transition-state theory on ωB97M-V//r2SCAN+rVV10 run on a-SiO2 slab with 4.1 surface OH per nm², reaction O-[C3H9Si]* + Ru(dmpd)2 → O-Ru(dmpd)* + [C3H9Si]dmpd (Ru(dmpd)2 = bis(2,4-dimethylpentadienyl)ruthenium) at a full inhibitor layer of (dimethylamino)trimethylsilane (bound by SiMe3(NMe2) + H* → SiC3H9* + C2H7N; 2.8 per nm²), less one molecule per cell,, in-plane cell area 1.45 nm², pressure of the gas 10 Pa (remark: not checked against measurements; from a constrained structure, not a true saddle; one patch of a glass that a learned potential made; the slab has a lower form; with estimated vibrations) finished: log10 of the rate constant of the reaction from the adsorbed state in s⁻¹ (250 °C) = -13.2
transition-state theory on rev-vdW-DF2//r2SCAN+rVV10 run on amorphous Si3N4 with 4.3 NH2 and 4.3 NH per nm², reaction [C2H3O2]* + HfCp(OMe)3 → OMe* + [C2H3O2]Hf(C5H5)(OMe)2 (HfCp(OMe)3 = (cyclopentadienyl)trimethoxohafnium) at a full inhibitor layer of acetic acid (bound by AcOH + NH2* → C2H3O2* + NH3; 4.3 per nm²), less one molecule per cell,, 1.16 nm² cell, gas at 10 Pa (remark: not checked against measurements; its edge-sharing tetrahedra may be unusually reactive; one patch of a glass that a learned potential made; the slab has a lower form; with estimated vibrations) finished: log10 of the rate constant of the reaction from the adsorbed state in s⁻¹ (250 °C) = -8.0